| Formula | Space group | Case | measured | Method | Remark | Electron affinity [eV] |
|---|---|---|---|---|---|---|
| AuCoF6 | - | neutral F vacancy (site 2 of 3) in a sheet, 32-atom cell | - | HSEsol | doubtful | 7.39 |
| (1 0 0)-oriented Cs2NiBr5 surface | I4mm, No. 107 | 11.3 Å film | - | HSE06 hybrid DFT | - | 5.82 |
| (1 0 0)-oriented ordered Si0.5Ge0.25Sn0.25 surface | Ama2, No. 40 | 8.0 Å film, hydrogen-capped | - | DFT (PBEsol) | - | 3.66 |
| α-ZrI2 | P21/m | sheet, 4 layers | - | r2SCAN meta-GGA | - | 3.76 |
| (0 1 0)-oriented Cs2Cd2SPo2 surface | C2/m, No. 12 | 4.7 Å film | - | HISS | - | 2.45 |
| PtSiS | - | (100) film, about 9 Å thick | - | HSE06 hybrid DFT | - | 4.60 |
| (11-20)-oriented ordered Mg0.5Cd0.25Hg0.25Se surface | P3m1, No. 156 | 4.3 Å film | - | r2SCAN meta-GGA | - | 3.58 |
| Al5AsSb4 | Imm2 | (100) surface, 4.3 Å film | - | HSE12s+SOC | - | 3.64 |
| YHSe2 | - | neutral Y vacancy in a sheet, 32-atom cell | - | r2SCAN meta-GGA | doubtful | 5.18 |
| BiTe2 | C2/m, No. 12 | nanosheet, 2 layers | - | PBEsol+D3(BJ) | - | 3.96 |
| (0 0 1)-oriented B-tantalum pentoxide surface | - | 10.7 Å film | Ta2O5 (phase not stated): electron affinity = 3.3 eV | SG4 | - | 5.06 |
| ordered GaTe0.5S0.5 | P-3m1, No. 164 | nanosheet, 4 layers | - | HSE06+D3 | - | 4.19 |
| SiS (silicon monosulfide) | Cmc21, No. 36 | nanosheet, 1 layer | - | DFT-LDA | - | 4.94 |
| Al2MnWO8 | Cmmm | (010) surface, 9.7 Å film | - | AM05 | - | 6.42 |
| MgCd2Cl6 | C2/m, No. 12 | nanosheet, 2 layers | - | DFT-LDA | - | 4.37 |
| (0 0 1)-oriented La2WN4 surface | Fddd, No. 70 | 9.8 Å film | - | BEEF-vdW | - | 3.81 |